HSE06-D3(BJ)//r2SCAN+rVV10 with a CCSD(T) cluster correction run on α-quartz SiO2(0001) with 9.7 F per nm², etch step (*O)2SiF2 + HF(g) → (*O)SiF3 + *OH (HF breaking the Si-O back bond), 1.44 nm² cell (remark: not checked against measurements) finished: binding energy of the reactant to the surface (negative if bound) = -0.24 eV, ΔE (separated reactants → product) = 0.03 eV
HSE06 run on GaP, B replacing P (B_P) (remark: a further charge may be stable) finished: max. stable charge state q = 0.00 e, lowest stable defect charge state = -2 e
r2SCAN run on Co at the Σ13 (31-40)[0001] STGB in hcp Ru, one solute atom per 0.83 nm² (remark: only its sign was checked against measurements; the host has moments that may be an artifact) finished: change in Griffith work of interfacial separation per solute atom (Rice-Wang, negative if embrittling), solute kept at the site where cleavage finds it = -0.07 eV, change in work of separation per area, solute retained at the site exposed by cleavage = -0.01 J/m^2
r2SCAN+rVV10 run on Al-substituted rutile TiO2 (8-f.u. supercell, 2 Al_Ti, 1 oxygen vacancy), lowest arrangement found, (100) film at +1% biaxial strain, space group P1, the ideal rutile cell's axes (remark: this method missed its lab check; r2SCAN+rVV10 missed a lab check of how strain shifts anatase's soft mode; undoped rutile TiO2 comes out much too soft) finished: a-axis soft-mode frequency = 274 1/cm, frequency of the soft mode polarized along b = 274 1/cm, soft phonon frequency for polarization along c = 130 1/cm, fraction of the a-axis ionic permittivity due to the soft mode = 0.19, Δε_soft/ε_ion along b = 0.23, soft-mode share of the c-axis lattice permittivity = 0.45
HSE06 on r2SCAN geometries run on amorphous In-Ga-Zn oxide (In:Ga:Zn = 1:1:4), O atom (bonded to 1 In, 1 Ga and 1 Zn; 3.78 Å from the defect) at interstitial H (charge -1; as a hydroxyl; nearest metals Zn at 2.4 Å, Zn at 2.4 Å, Ga at 3.1 Å, In at 3.4 Å and Ga at 3.4 Å) (remark: such values missed their lab check; a learned potential made the glass; metals trap two of the electrons, and in HSE06 such forms are almost never as stable as charge +1) finished: ¹⁷O NMR quadrupolar coupling parameter C_Q = 5.33 MHz
PBEsol ΔSCF on r2SCAN+rVV10 geometries run on (2×1)-reconstructed Si(100) surface with one Si–NH2 and one Si–H per dimer, all Si–NH2 on the same side of the row, Cl atom (in ClMoO2; bonded to Mo) of the adsorbed product of the step N-H* + MoO2Cl2 → N-MoO2Cl* + HCl, coverage 0.85 per nm² (remark: its lab check passed, but had no case like this; the product may have lower forms; less sure, as electrons probably drifted into a level that the hole pulls down) finished: Cl 2p3/2 core ionization energy (relative to the vacuum level of the surface with no adsorbate, calibrated using one experimental peak) = 203.62 eV
PBEsol run on Sm-substituted m-phase ZrO2 (P21/c) with a Sm cation fraction of 12.5% and a compensating O-vacancy fraction of 3.12%, stress-free, one quasi-random Zr28Sm4O62 cell (remark: not checked against measurements) finished: shortest lattice parameter of the pseudocubic cell = 5.186 angstrom, intermediate pseudocubic lattice parameter = 5.242 angstrom, largest pseudocubic lattice parameter = 5.333 angstrom
r2SCAN + Boltzmann transport with a constant mean free path run on cubic HfRh in Pm-3m, No. 221, r2SCAN structure (remark: this method missed its lab check; the lattice has imaginary phonons at 295 K in one or more functionals) finished: ordinary R_H (295 K, B → 0) = -0.818 ×10⁻¹⁰ m³/C
PBE0-D3(BJ)//ωB97X-D3(BJ) run on initial complex of WOCl4 with AlH(CH3)2 on the gas-phase ligand-exchange pathway to WH(O)Cl3 + Al(CH3)2Cl, singlet (remark: not checked against measurements) finished: relative enthalpy ΔH at 298 K (isolated reactants taken as zero) = -105.6 kJ mol⁻¹
LDA run on La-substituted m-phase ZrO2 (P21/c) with a La cation fraction of 6.25% and a compensating O-vacancy fraction of 1.56%, clamped to the polar phase's (111) plane at +1% biaxial strain, in its own lowest orientation, one quasi-random Zr30La2O63 cell (remark: not checked against measurements) finished: shortest lattice parameter of the pseudocubic cell = 4.941 angstrom, intermediate pseudocubic lattice parameter = 5.077 angstrom, largest pseudocubic lattice parameter = 5.296 angstrom
r2SCAN+rVV10 run on otherwise clean Si(001)-2×1 with one P atom in the nearest like top site not bonded to the site, reaction H* + H* → H2(g) (recombinative desorption) at neighbouring atoms of two dimers in one row (Si-H and Si-H), 2.36 nm² cell (remark: a bare dimer is flat rather than buckled in some state) finished: transition-state interatomic distance of the H–H bond made in the reaction = 0.82 angstrom, TS bond length of the shorter of the two Si–H bonds that are cleaved = 2.19 angstrom, transition-state interatomic distance of the Si–H bond broken in the reaction, larger of two values = 2.19 angstrom, lower bound on the imaginary frequency of the transition state = 338 1/cm
transition-state theory on optB88-vdW//r2SCAN+rVV10 (no better than guessing on published processes) run on bare Cu(111) vs. a-SiO2 (4.1 OH/nm²), initial uptake of tetrakis(tert-butoxo)hafnium after the inhibitor (dimethylamino)trimethylsilane (100 Pa; a layer with a one-molecule gap in each cell wherever it stays), precursor at 10 Pa (remark: r2SCAN+rVV10 missed its lab check on sticking probabilities; first steps on ideal surfaces, not a film's selectivity; one patch of a glass that a learned potential made; the slab has a lower form; this approach missed its lab check on selectivity; uptake on SiO2 may be too high) finished: log10 of the Cu(111)/SiO2 uptake rate ratio at 150 °C = 1.5